| compound | space group | case | method | remark | result |
|---|---|---|---|---|---|
| Ti interstitial in a-Al$_2$O$_3$ | - | E$_F$ = (E$_{VBM}$ + E$_{CBM}$)/2 | DD-PBE0 on r2SCAN geometries | not checked against measurements; a learned potential made the glass | thermodynamically stable charge state 3 e |
| Fe interstitial in hydrogenated amorphous silicon carbonitride (a-SiCN:H, 39 at.% H) | - | E$_F$ = (E$_{VBM}$ + E$_{CBM}$)/2 | r2SCAN+rVV10 on r2SCAN geometries | not checked against measurements; the glass is a bond-switching model | thermodynamically stable charge state 0.00 e |
| Ru interstitial in a-TiSi$_2$O$_6$ | - | E$_F$ = (E$_{VBM}$ + E$_{CBM}$)/2 | HSE06 on r2SCAN geometries | not checked against measurements; a learned potential made the glass; a higher charge may be more stable | thermodynamically stable charge state 2 e |
| La interstitial in a-CaMgSi$_2$O$_6$ | - | E$_F$ = (E$_{VBM}$ + E$_{CBM}$)/2 | DD-PBE0 on r2SCAN geometries | not checked against measurements; a learned potential made the glass | thermodynamically stable charge state 3 e |
| silicon | Fd-3m, No. 227 | interstitial calcium atom at a 90° Shockley partial dislocation, Burgers vector 1/6⟨112⟩, line along ⟨110⟩, glide plane (111), core structure: glide set, with the double-period reconstruction, one defect per 15.4 Å of line | HSE06 on r2SCAN geometries | not checked against measurements | lowest-formation-energy charge state in the dislocation core, E$_F$ at midgap 2 e; thermodynamically stable defect charge state in bulk, midgap Fermi level 2 e; (+2/+1) transition level above the bulk valence band maximum for the defect at the dislocation core 0.88 eV; ε(+2/+1) − E$_{VBM}$ in the bulk 0.92 eV |
| Ni interstitial in a-GeO$_2$ | - | E$_F$ = (E$_{VBM}$ + E$_{CBM}$)/2 | r2SCAN+rVV10 on r2SCAN geometries | not checked against measurements; a learned potential made the glass | thermodynamically stable charge state 2 e |
| Rh interstitial in a-SrTiO$_3$ | - | E$_F$ = (E$_{VBM}$ + E$_{CBM}$)/2 | r²SCAN | not checked against measurements; a learned potential made the glass | thermodynamically stable charge state 1 e |
| Ru interstitial in a-GeSe | - | E$_F$ = (E$_{VBM}$ + E$_{CBM}$)/2 | PBEsol on r2SCAN geometries | not checked against measurements; a learned potential made the glass | thermodynamically stable charge state 0.00 e |
| interstitial Pd atom in amorphous hydrogenated silicon nitride, a-SiN:H, containing 20 at.% H | - | E$_F$ = (E$_{VBM}$ + E$_{CBM}$)/2 | HSE06 on r2SCAN geometries | not checked against measurements; the glass is a bond-switching model; the guest binds to a flaw of the glass in some cells | thermodynamically stable charge state 0.00 e |
| gallium(III) arsenide | F-43m, No. 216 | Cd_Ga substitutional defect at a 30° Shockley partial with As core, Burgers vector 1/6⟨112⟩, line along ⟨110⟩, glide plane (111), core structure: glide set, with its core atoms paired along the line, one defect per 16.0 Å of line | HSE06 on r2SCAN geometries | not checked against measurements | lowest-formation-energy charge state in the dislocation core, E$_F$ at midgap -1 e; thermodynamically stable defect charge state in bulk, midgap Fermi level -1 e |
| Ni interstitial in a-SnO$_2$ | - | E$_F$ = (E$_{VBM}$ + E$_{CBM}$)/2 | r²SCAN | not checked against measurements; a learned potential made the glass | thermodynamically stable charge state 3 e |
| interstitial Ba atom in porous organosilicate glass (SiCOH) with two methyls per three Si atoms | - | E$_F$ = (E$_{VBM}$ + E$_{CBM}$)/2 | r²SCAN | not checked against measurements; the glass is a bond-switching model | thermodynamically stable charge state 2 e |